## MoCr$_{2}$Si$_{6}$ (C222, No. 21), +0.5% biaxial strain in the (001) plane
DFT-PBE results
remark: doubtful: the gap is so narrow that the bands may be inverted
harmonic mean of the directional hole effective masses: 0.744 m_0